First-principles data

Formula; System; Theory; Remark; Result
methylated amorphous SiO2 with 2.8 Si-CH3/nm² and 1.4 OH/nm² (model of SiOCH); reaction O-H* + TiBr4 → O-TiBr3* + HBr, 1.45 nm² cell, gas at 10 Pa; transition-state theory on HSE06-D3(BJ)//r²SCAN+rVV10; "not checked against measurements; one patch of a glass that a learned potential made; the slab may have a lower form"; "E_a for desorption of the gaseous product (Arrhenius, 250 °C) 0.30 eV; decadic logarithm of the rate constant for release of the gaseous product from the surface in s⁻¹ at 250 °C 11.0"
borophosphosilicate glass with three B and two P to 14 Si (modelled as Si28B6P4O75); reaction B-O + H2 → B-H + H-O of one molecule with one B-O bond, at one 1.35 Å bond picked as typical, with the attacked B bonded to 3 O, and the leaving O to 1 B and 1 Si at an angle of 142° to the bond; r²SCAN on r²SCAN+rVV10 geometries; "not checked against measurements; the glass is a bond-switching model"; energy of the pre-reaction complex relative to the gas-phase molecule and the bare glass -0.02 eV
bare GaN(10-10); Cl atom (bonded to Ga of the surface) of reacted BCl3 (split into BCl2 (on N) and Cl (on Ga)), coverage 1.01 per nm²; r²SCAN ΔSCF on r²SCAN+rVV10 geometries; "not checked against measurements; other products may be lower"; "Cl 2p3/2 BE shift (reference: Cl attached to B in BCl3 vapor) -4.00 eV; Cl 2p3/2 initial-state shift vs. B-bound Cl in BCl3(g) -2.18 eV; final-state effect on the Cl 2p3/2 core-electron binding energy shift from Cl bonded to B in gaseous BCl3 -1.82 eV"
H-terminated Si(111) (one H per top Si atom) with 7.8 H per nm² replaced by I; removal of one surface atom as SiI4(g), 1.15 nm² cell; HSE06//r²SCAN+rVV10; "not checked against measurements; an upper bound"; ΔE_rem (minimum over sites found, any ligands supplied by the surface) 4.91 eV
gas-phase reaction HfCl3(OEt) → HfHCl3 + MeCHO; -; PBE0-D3(BJ); not checked against measurements; "reaction enthalpy ΔH_r at T = 298 K 270.6 kJ mol⁻¹; entropy of reaction, ΔS_rxn (T = 298 K, P = 1 bar) 161 J/(mol K)"
amorphous Al2O3 layer deposited on amorphous In3GaZn2O8; interface 1; r2SCAN meta-GGA; "one small model of the interface; the same calculation in HSE06 missed its lab check"; "valence band offset, E_V(a-In3GaZn2O8) − E_V(a-Al2O3) -0.16 eV; CBO, CBM of a-Al2O3 minus CBM of a-In3GaZn2O8 3.35 eV"
wet-etch step in which aqueous HF2⁻ breaks the Ge-Si bond of the SiGe cluster model Ge(SiH3)3-SiH3; 3 further explicit waters, etchant at 1 mol/L, direct path with no adduct; ωB97M-V/C-PCM//B3LYP-D4; this method missed its lab check; "free energy of the pre-reaction complex with respect to the isolated reactants at 25 °C 37.3 kJ mol⁻¹; Gibbs energy of the transition state relative to the separated reactants (Si-F forms, Ge-F forms, Ge-Si breaks and H transfer, 25 °C) 185.1 kJ/mol; Gibbs free energy of the product complex relative to the separated reactants at 25 °C 42.8 kJ mol⁻¹"
amorphous InGaZnO4; "O atom (bonded to 1 In and 2 Ga; 3.16 Å from the defect) at an O vacancy holding one H (charge -1; as H on metal; the missing O was bonded to 3 In and 1 Ga; nearest metals In at 2.1 Å, In at 2.3 Å, Ga at 2.4 Å, In at 2.6 Å and Ga at 3.7 Å)"; r2SCAN meta-GGA; "such values missed their lab check; a learned potential made the glass; metals trap two of the electrons, and in HSE06 such forms are almost never as stable as charge +1"; "¹⁷O C_Q 5.53 MHz; electric field gradient asymmetry parameter 0.56"
Σ51 (551)[1-10] symmetric tilt grain boundary in rock-salt TiN; -; r2SCAN meta-GGA; not checked against measurements; work of separation (W_sep) 2.76 J/m²
wet-etch step in which aqueous HF2⁻ and NH4⁺ together break the Ga-N bond of the GaN model Ga(OH)2(H2O)-NHGa(OH)2(H2O); 3 further explicit waters, etchant at 1 mol/L, its parts already together, a path on which the metal first binds the new group; B3LYP-D4/C-PCM; "this method missed its lab check; the metal has fewer neighbors than in many solids, so may react far more easily than its film; the metal may hold too few waters; ωB97M-V's barriers on metals are below measured ones; forms with a further bridge, which can be much lower, were left out"; ΔG at 25 °C from the lower to the upper of the two points defining the ωB97M-V barrier 55.3 kJ mol⁻¹
a free-standing (100) film of 2 cation layers cut from non-polar orthorhombic (Pbcn) HfO2; indexed on a 4.9 × 5.7 × 5.2 Å cell, bare; r²SCAN on r²SCAN+rVV10 geometries; not checked against measurements; bulk energy difference ΔE, parent phase minus monoclinic (P21/c) phase 92.7 meV per cation
reaction Nb(CH3O)5(g) + 2 SiH2Cl2(g) → NbSi2(s) + 5 HCHO(g) + 5/2 H2(g) + 4 HCl(g); -; ωB97M-V with measured sublimation enthalpies and rev-vdW-DF2's formation energy of the solid; this method missed its lab check; ΔH_r at 298 K 8.76 eV